Simulation summary

## gold dialuminide (AuAl$_{2}$) (Fm$\bar{3}$m, no. 225), freestanding (110) thin film (t = 1.49 nm), 7-monolayer film, J ∥ [001], 300 K
r2SCAN meta-GGA results
remark: not checked against measurements
ballistic conductance per width: 12.3 G₀/nm
ballistic conductance per cross-sectional area: 0.640 ×10¹⁵ S/m²
ratio to the bulk's ballistic conductance per area: 0.872
ratio to the bulk's conductivity (at the same constant relaxation time): 0.617